Calculated properties

At the r2SCAN meta-GGA level, Ba₃Mg₂As₂F₄ [I4/mmm] shows a volume of 22.3 A^3/atom.